Computed values

hexagonal SiC (P6_3mc, #186), P substituting for Si at the (0001) single Shockley-type stacking fault, (3,1) in Zhdanov notation,, 4H structure, Zhdanov symbol written toward the silicon face, +1 charge state, energy zero at its cubic site in the bulk on the lower-energy side of the polar stacking fault by HSE06 on r²SCAN geometries (VASP) (remark: not checked against measurements; uncertain by about 0.005 eV from the potential step across the fault) => site energy at 0.9 Å from the fault center toward the anion face (cubic stacking) 0.040 eV, E_site at d = 1.6 Å from the fault center (cation-face side, hexagonal layer) 0.120 eV, site energy at 3.5 Å from the fault center toward the anion face (cubic stacking) -0.001 eV
GaAs (F-43m), N on As's site at the intrinsic stacking fault on (111), charge 0, relative to its site in the bulk by r²SCAN (VASP) (remark: not checked against measurements) => relative defect energy ΔE at a hexagonal (h) site 0.4 Å from the fault mid-plane towards the anion-polar face 0.031 eV, E_site at d = 2.9 Å from the fault center (cation-face side, hexagonal layer) 0.028 eV, site energy at 3.7 Å from the fault center toward the anion face (cubic stacking) 0.010 eV, site energy at 10.2 Å from the fault center toward the anion face (cubic stacking) 0.001 eV
cubic GaP (F-43m, #216), substitutional Ti on the Ga sublattice at an anti-phase boundary on (110), after in-plane rigid-body translation from the ideal structure, charge state +1, relative to the same site in the bulk by r²SCAN (VASP) (remark: not checked against measurements) => site energy ΔE with a coordination shell of 3 P and 1 Ga, 0.9 Å from the central plane of the planar defect 0.615 eV, site energy ΔE for 4-fold P coordination, 2.9 Å from the central plane of the planar defect -0.080 eV, site energy ΔE for 4-fold P coordination, 4.9 Å from the central plane of the planar defect -0.056 eV, site energy ΔE for 4-fold P coordination, 6.8 Å from the central plane of the planar defect 0.011 eV
cubic Si (Fd-3m, #227), arsenic replacing silicon at the intrinsic stacking fault on the (111) plane, q = 0, incl. its charge carrier as under heavy doping, this site minus the bulk site by HSE06 on r²SCAN geometries (VASP) (remark: not checked against measurements; the cell has little or no gap; may be wrong, to judge by measurements) => site energy at 0.4 Å from the fault center (hexagonal stacking) -0.044 eV, site energy at 2.8 Å from the fault center (hexagonal stacking) 0.006 eV
hexagonal Ge (P6_3/mmc, #194), Sb_Ge at the (0001) I3 (T2) stacking fault, q = +1, with respect to the same defect in the bulk by PBEsol on rescaled r²SCAN geometries (VASP) (remark: not checked against measurements) => site energy at 1.2 Å from the fault center (hexagonal stacking) 0.008 eV, E_site at d = 2.1 Å from the fault center (cubic layer) 0.032 eV
cubic Al3Sc (Pm-3m, #221), Ga substituting for Sc at the (111) coherent twin boundary, twinned by reflection, its bulk site taken as zero by RPBE on rescaled r²SCAN geometries (VASP) (remark: not checked against measurements) => site energy ΔE for 12-fold Al coordination, 0.0 Å from the central plane of the planar defect -0.092 eV, site energy ΔE for 12-fold Al coordination, 2.3 Å from the central plane of the planar defect -0.159 eV
cubic Ru (Fm-3m, #225), molybdenum replacing ruthenium at the intrinsic stacking fault on the (111) plane, referenced to the corresponding site in the bulk crystal by r²SCAN (VASP) (remark: not checked against measurements) => site energy at 1.1 Å from the fault center (hexagonal stacking) -0.012 eV, E_site at d = 3.2 Å from the fault center (cubic layer) 0.006 eV, E_site at d = 5.4 Å from the fault center (cubic layer) -0.013 eV, E_site at d = 9.8 Å from the fault center (cubic layer) 0.012 eV
AlP (F-43m), P vacancy at the intrinsic stacking fault on (111), charge +1, relative to its site in the bulk on the polar fault's lower-energy side by HSE06 on r²SCAN geometries (VASP) (remark: not checked against measurements; uncertain by about 0.005 eV from the potential step across the fault) => relative defect energy ΔE at a hexagonal (h) site 0.4 Å from the fault mid-plane towards the anion-polar face 0.019 eV, E_site at d = 2.8 Å from the fault center (cation-face side, hexagonal layer) 0.016 eV, E_seg (cubic stacking, 5.9 Å from the fault midplane toward the cation face) 0.012 eV
InP (F-43m), Si on P's site at the intrinsic stacking fault on (111), charge -1, relative to its site in the bulk on the polar fault's lower-energy side by PBEsol on rescaled r²SCAN geometries (VASP) (remark: not checked against measurements; uncertain by about 0.005 eV from the potential step across the fault) => relative defect energy ΔE at a hexagonal (h) site 0.4 Å from the fault mid-plane towards the anion-polar face 0.029 eV, E_site at d = 3.0 Å from the fault center (cation-face side, hexagonal layer) 0.037 eV, site energy at 3.9 Å from the fault center toward the anion face (cubic stacking) 0.008 eV
cubic Cu (Fm-3m, #225), silicon impurity atom on the (111) facet, with respect to substitutional Si on a mid-terrace top-layer Cu site, unreconstructed stepped (332) surface with 11.7 Å wide terraces separated by close-packed, {111}-microfaceted B steps, one Si every 7.6 Å along the step direction by RPBE on rescaled PBEsol geometries (remark: not checked against measurements; sensitive to the k-mesh) => relative energy of the solute on a step-edge Cu lattice site -0.02 eV, relative energy of the solute on a first-layer Cu lattice site at the base of the step 0.20 eV, energy of the adatom site at the step, with the extra Cu atom at its bulk chemical potential 0.43 eV, relative energy of the adatom-on-terrace configuration (additional Cu atom taken at the bulk energy per atom) 1.22 eV
cubic InSb (F-43m, #216), carbon replacing indium at the intrinsic stacking fault on the (111) plane, q = +1, with respect to the same defect in the bulk on the polar fault's low-energy side by r²SCAN (VASP) (remark: not checked against measurements; the reference site may not be converged; uncertain by about 0.005 eV from the potential step across the fault) => E_site at d = 0.5 Å from the fault center (cation-face side, hexagonal layer) 0.004 eV, relative defect energy ΔE at a hexagonal (h) site 3.3 Å from the fault mid-plane towards the anion-polar face 0.059 eV, E_seg (cubic stacking, 4.3 Å from the fault midplane toward the cation face) -0.010 eV, site energy at 7.1 Å from the fault center toward the anion face (cubic stacking) 0.038 eV